Computed values

Crystal; System; Theory; Remark; Result
TiN (100), bare; "reaction C7H5O2* → C7H5O* + O* at a full inhibitor layer of benzoic acid (bound by PhCOOH → C7H5O2* + ½ H2; 5.6 per nm²), A = 1.78 nm² per cell"; transition-state theory on rev-vdW-DF2//r²SCAN+rVV10; "r2SCAN+rVV10 missed its lab check on layers' densities and losses; the products may lie far above their lowest places; with estimated vibrations"; log10(k_rev/s⁻¹) at 250 °C 10.0
a-SiO2 slab with 4.1 surface OH per nm²; "reaction O-H* + SiH2I2 → O-SiH2I* + HI at a full inhibitor layer of (dimethylamino)trimethylsilane (bound by SiMe3(NMe2) + H* → SiC3H9* + C2H7N; 2.8 per nm²), less one molecule per cell,, A = 1.45 nm² per cell"; ωB97M-V//r²SCAN+rVV10; "not checked against measurements; one patch of a glass that a learned potential made; the slab has a lower form"; "reaction energy with the products still adsorbed, referenced to the separated reactants -0.55 eV; reaction energy to the fully separated products, referenced to the separated reactants -0.34 eV"
a-HfO2 slab with 6.7 surface OH per nm²; "reaction O-H* + Hf(NMe2)4 → O-Hf(NMe2)3* + HNMe2 (Hf(NMe2)4 = tetrakis(dimethylamido)hafnium) at a full inhibitor layer of imidazole (bound by imidazole + OH* → C3H3N2* + H2O; 3.3 per nm²), 10 Pa gas pressure, 1.19 nm² cell"; transition-state theory on r²SCAN+rVV10; "not checked against measurements; one patch of a glass that a learned potential made; with estimated vibrations"; "log10 of the net rate per site in s⁻¹ at 150 °C, ignoring competing reactions 4.1; log10 of the net rate per site in s⁻¹ at 250 °C, ignoring competing reactions 4.1; log10 of the net rate per site in s⁻¹ at 350 °C, ignoring competing reactions 4.0"
clean Ru(0001); "reaction HfCp2Me2 → C12H15Hf* + H* (by C-H scission; HfCp2Me2 = bis(cyclopentadienyl)dimethylhafnium) at a full inhibitor layer of acetylacetone (enol) (bound by Hacac → C5H7O2* + ½ H2; 2.5 per nm²), less one molecule per cell,, A = 1.57 nm² per cell"; r²SCAN+rVV10; -; "Bader atomic charge of the Ru atom taking part in the reaction, at the transition state 0.07 e; Bader atomic charge of the C atom taking part in the reaction, at the transition state -0.27 e; Bader atomic charge of the H atom taking part in the reaction, at the transition state -0.02 e"
clean W(110); "reaction HfCp2Cl2 → Hf(C5H5)2Cl* + Cl* (HfCp2Cl2 = dichlorobis(cyclopentadienyl)hafnium) at a full inhibitor layer of butanethiol (bound by BuSH → C4H9S* + ½ H2; 6.1 per nm²), less one molecule per cell,, 10 Pa gas pressure, 1.48 nm² cell"; transition-state theory on r²SCAN+rVV10; "not checked against measurements; from a constrained structure, not a true saddle; its electronic state is in doubt; the reference layer relaxed to a lower form; with estimated vibrations"; "Arrhenius activation energy of the reaction from the adsorbed state at 250 °C 1.56 eV; log10(A / s⁻¹) for the reaction from the adsorbed state at 250 °C 12.0; lg(k/s⁻¹) for the reaction starting from the adsorbed state, 250 °C -3.0; lg(rf / s⁻¹) per site, reverse reaction excluded, T = 250 °C -11.6"
clean Cu(111); "reaction C2F3O2* + H2O → CF3COOH + OH* at a full inhibitor layer of CF3COOH (bound by CF3COOH → C2O2F3* + ½ H2; 6.1 per nm²), 10 Pa gas pressure, 1.48 nm² cell"; transition-state theory on r²SCAN+rVV10; "this method missed its lab check on layers' densities and losses; includes a rearrangement of the surface"; "Arrhenius activation energy of the reaction from the adsorbed state at 250 °C 0.76 eV; log10(A / s⁻¹) for the reaction from the adsorbed state at 250 °C 13.2; lg(k/s⁻¹) for the reaction starting from the adsorbed state, 250 °C 5.8"